Crystal & Symmetry & System & Theory & Remark & Result \\
\hline
monoclinic HfO2 & P21/c & interstitial Si & G₀W₀@r2SCAN + r2SCAN relaxation energies & a lower state may be missing; an unsure finite-size correction; the host's gap may be too narrow; not converged with the cell's size; not checked against measurements & (+2/+4) transition level above the valence band 3.43 eV \\
the reaction H2* → 2 H* on Mo(321) precovered with 16.2 Si per nm² & - & 1.11 nm² cell & RPBE//rev-vdW-DF2 & it binds differently on the clean surface & change in apparent activation energy relative to the clean surface, both measured from the gas phase 1.06 eV \\
unsupported 6-cation-layer slab model of the (11$\bar{2}$0) surface of α-Ga$_2$O$_3$ (corundum, R$\bar{3}$c) & - & indexed in a 5.0 × 5.0 × 13.4 Å basis, double-sided H$_2$O adsorption, 4 per side per 39 Å² cell & r2SCAN+rVV10 & not checked against measurements & energy relative to the bulk β (C2/m) phase and free H2O at 0 K -103.3 meV per cation; energy of the crystal that it was cut from relative to the bulk β (C2/m) phase -1.3 meV per cation \\
clean Y$_2$O$_3$(111) surface of the bixbyite phase & - & reaction Y(acac)* + Hacac(g) → Y(acac)2* + H* (on O) at a top Y atom (originally bonded to 5 O), 1.94 nm² supercell & HSE06-D3(BJ)//r2SCAN+rVV10 & not checked against measurements; a state may be metastable & reaction energy of the ligand's uptake -2.05 eV \\
reaction Ru(dmbd)(CO)3(g) + H2(g) → Ru(s) + 3 C2H4(g) + 3 CO(g) & - & dmbd: 2,3-dimethylbutadiene & RPBE//rev-vdW-DF2 & this method missed its lab check, putting depositions too far uphill & reaction energy without zero-point or thermal corrections 3.24 eV; Δ$_r$G at 200 °C, p$_i$ = 1 bar for every gas 0.04 eV; Δ$_r$G at 300 °C, p$_i$ = 1 bar for every gas -0.59 eV; Δ$_r$G at 400 °C, p$_i$ = 1 bar for every gas -1.21 eV \\
a free-standing (101) film of 8 cation layers cut from polar orthorhombic (Pca21) Hf0.5Zr0.5O2 & - & polar axis c, Hf and Zr in alternate planes, in-plane lattice relaxed, with areas as cut, bare, faces named by its polarization as cut & HSE06 on r2SCAN+rVV10 geometries & not checked against measurements & energy of the uncleaved crystal above the bulk monoclinic phase (space group P21/c) 66.5 meV per cation \\
gaseous VO(NH2)3⁻ & - & doublet, anion of: triamidooxovanadium & ωB97X-D3(BJ) & - & Hirshfeld charge of the vanadium atom 0.34 e; Hirshfeld charge of the oxygen atom -0.48 e; minimum Hirshfeld fragment charge q(NH₂) of one amido ligand -0.30 e; max q$_{Hirshfeld}$(NH2 ligand) -0.26 e; Hirshfeld spin population on the V atom 0.96; Hirshfeld spin population on the O atom -0.04 \\
a shorted capacitor of polar (Pca21) Hf0.5Zr0.5O2 (001) between Hf(0001) electrodes & - & 8 cation planes thick, ordered alloy, hcp Hf strained to fit the film, abrupt single-domain model, polarization counted from cubic fluorite & RPBE on r2SCAN+rVV10 geometries & not checked against measurements; the electrode is strained by up to 5.1% & electric field across the film thickness (negative when opposing the polarisation) 2.1 MV/cm \\
F⁻-assisted hydrolysis of the Si–N bond in the silicon nitride cluster model Si(NH$_2$)$_2$F-NHSiH$_3$ in aqueous solution & - & 3 additional explicit H₂O, etchant at 1 mol L⁻¹, associative reaction path & ωB97M-V/SMD//B3LYP-D4 & this method missed its lab check & electronic energy ΔE of the prereaction complex referenced to the free reactants -46.1 kJ/mol; E$_{elec}$ rel. to isolated reactants (TS1, Si-O formation/H transfer) -12.1 kJ/mol; electronic energy change from the separated reactants to the first intermediate (adduct) -28.2 kJ/mol; ΔE$_{elec}$ of transition state TS2 (2-fold H transfer) vs. separated reactants -14.2 kJ/mol; electronic energy change on forming the second intermediate (an adduct) from the isolated reactants -97.2 kJ/mol; E(TS3) − E(separated reactants) for the step with 2 H transfers -17.5 kJ/mol \\
bare Rh(111) & - & etch step HBr(g) → Br (on 3 Rh) + H (on 3 Rh) (HBr breaking its H-Br bond), 0.99 nm² cell & r2SCAN+rVV10 & not checked against measurements; no saddle was found; r2SCAN+rVV10's magnetism here may be an artefact & transition-state energy relative to the initial state of the path 0.00 eV \\
monoclinic (P21/c) ZrO2 with Ni on 6.25% of the cation sites and compensating vacancies on 3.12% of the O sites & - & stress-free, one quasi-random Zr30Ni2O62 cell & r2SCAN+rVV10 & - & unit-cell angle β 99.4 degrees; cell volume per cation 34.94 Å³; M$_{tot}$ per cell (spin only, FM start) 4 μB \\
Mg/Ti co-substituted wurtzite GaN with cation-site fractions of 12.5% Mg and 12.5% Ti & - & zero stress, one Ga$_{36}$Mg$_6$Ti$_6$N$_{48}$ SQS supercell, best unconstrained minimum-energy path found for switching 48 f.u. & r2SCAN & not checked against measurements & energy barrier to polarisation reversal, ΔE$_b$ 81.7 meV per formula unit \\
Hf(OEt)4 adsorbed on Si(100)-(2×1), with one OH and one H on each dimer, and every OH on the same side of the row & - & molecularly adsorbed at 0.42 per nm² & ωB97M-V//r2SCAN+rVV10 & not checked against measurements; partly dissociated, with a bond stretched by over 18%; counts from the monomer, though the vapour can be largely dimers; a bond of the surface opens & E$_{slab}$+ads − E$_{slab}$ − E$_{ads}$,free -1.71 eV \\
AlN & - & O interstitial, charge -2, atom: Al with 1 O at 1.79 Å and 4 N at 1.96 to 2.01 Å, 1.8 Å from the defect & HSE06 ΔSCF on r2SCAN geometries & such values missed their lab check, which had only other elements & Al 2p core-level binding energy shift from the defect-free crystal -1.26 eV \\
a-SiO$_2$ slab with 4.1 surface OH per nm² & - & reaction O-H* + SiCl4 → O-SiCl3* + HCl, in-plane cell area 1.45 nm², pressure of the gas 10 Pa & transition-state theory on HSE06-D3(BJ)//r2SCAN+rVV10 & r2SCAN+rVV10 missed its lab check on sticking probabilities; one patch of a glass that a learned potential made; the adsorbed and transition states count from slightly different forms of the surface; the slab has a lower form & base-10 logarithm of the per-site net rate in s⁻¹ at 150 °C, assuming no competing reactions -6.9; base-10 logarithm of the per-site net rate in s⁻¹ at 250 °C, assuming no competing reactions -5.7; base-10 logarithm of the per-site net rate in s⁻¹ at 350 °C, assuming no competing reactions -4.9; base-10 logarithm of the per-site net rate in s⁻¹ at 450 °C, assuming no competing reactions -4.2 \\
W(CO)$_4$ + H$_2$O⁺ product channel in the gas-phase dissociation of W(CO)$_4$(OH$_2$)⁺ & - & - & ωB97M-V//ωB97X-D3(BJ) & not checked against measurements; far from the other functionals & ΔE of dissociation at 0 K 6.50 eV \\